Simulation summary

When Cr migration by the vacancy mechanism in NbSi2 in P6222 (on Nb's site, paired with a vacancy of Nb) is calculated with PBEsol on r²SCAN geometries, the magnetic moment of Cr (at the transition state) is 0 μB.

We ran RPBE on r²SCAN geometries on vacancy-mediated chromium diffusion in tantalum disilicide in #180 (substitutional on the Ta site, paired with V_Ta) and found that its magnetic moment of Cr (at the transition state) is 0.76 μB.